Mg3S2Se [Immm], (100) facet, 3.7 Å film
functional: GW (G0W0@PBEsol)
calculated band gap: 4.06 eV

Ag3Pd3InSb [Imm2]
functional: optB88-vdW
calculated band gap: 0.00 eV

La2Ir2AlGa2 [Cm]
functional: optB88-vdW
calculated band gap: 0.00 eV

ZrMo2O8 [C2/m]
functional: evGW0@r2SCAN
calculated band gap: 4.89 eV

Sn6B3O9BrCl2 [R3]
functional: MGGAC
calculated band gap: 3.06 eV

SrCaGe [P4/nmm], (100) facet, 12.2 Å film
functional: HSE06
calculated band gap: 0.37 eV

scheelite CaWO4, (101) facet, 4.7 Å film
functional: vdW-DF-C09
calculated band gap: 5.07 eV

BaTl2O2 [R-3m]
functional: LDA
calculated band gap: 1.50 eV

Hf3WC4 [C2/m]
functional: HSE06
calculated band gap: 0.00 eV

LaZr2Ir2 [I4/mmm]
functional: BEEF-vdW
calculated band gap: 0.00 eV

Zr2TiN [P63/mmc]
functional: HISS
calculated band gap: 0.00 eV

Zr8Rh [I4/mmm]
functional: HSE06
calculated band gap: 0.00 eV

Nb2Co3Al [P63/mmc], (10-10) facet, 8.4 Å film
functional: HSE06
calculated band gap: 0.00 eV

BaMg2AuAg [I4mm], (100) facet, 6.7 Å film
functional: HSEsol
calculated band gap: 0.00 eV

Ta4W2Mo3 [P-3m1], (10-10) facet, 11.7 Å film
functional: r2SCAN
calculated band gap: 0.00 eV

H6InGaN2F6 [Cm]
functional: PBEsol
calculated band gap: 4.78 eV

IrNi2RuCu2 [C2/m]
functional: HSE06
calculated band gap: 0.00 eV

TaAl [I41/amd], (110) facet, 11.1 Å film
functional: HSE06
calculated band gap: 0.00 eV
expt.: bulk TaAl (phase not stated): band gap 0 eV (metallic, no gap)

CdZn2Te3 [Cmc21]
functional: HSEsol
calculated band gap: 1.83 eV

Cs2SrSn2S4 [C2/m]
functional: evGW0@PBEsol
calculated band gap: 1.86 eV

Hg2SiS4 [I-42m], (101) facet, 15.1 Å film
functional: HSEsol
calculated band gap: 2.36 eV

V2Pt3 [I4/mmm], (110) surface, 3.8 Å film
functional: PBEsol
calculated band gap: 0.00 eV

La4YGa5 [P4/mmm], (101) surface, 3.6 Å film
functional: HSE06
calculated band gap: 0.00 eV

TiNi4P2 [P42/mnm]
functional: HISS
calculated band gap: 0.00 eV

RbMgSb [P4/nmm], (100) facet, 21.8 Å film
functional: WC
calculated band gap: 0.82 eV

Pd5Zn4Al [P4/mmm]
functional: r2SCAN+SOC
calculated band gap: 0.00 eV

MgYPt4Al2 [R-3m], (11-20) facet, 4.3 Å film
functional: HSE06
calculated band gap: 0.00 eV

YBiO4 [C2/c], (010) facet, 11.0 Å film
functional: HSE06
calculated band gap: 2.67 eV

MgCdZn4S2Se4 [P1]
functional: PBEsol
calculated band gap: 1.36 eV

Ti4NbRu5 [P4/mmm], (110) facet, 8.7 Å film
functional: r2SCAN
calculated band gap: 0.00 eV

Zn5In2Te8 [I-4m2]
functional: r2SCAN0
calculated band gap: 2.37 eV

Sr2Cu2Zn [C2/m]
functional: HSE06
calculated band gap: 0.00 eV